Calculated properties

HSE12s gives HfScN in P$\bar{6}$m2, No. 187 a volume of 15.5 Å³/atom.
DFT-PBEsol predicts that Au$_7$Si in Fm$\bar{3}$m, No. 225 has a formation energy of 0.06 eV/atom.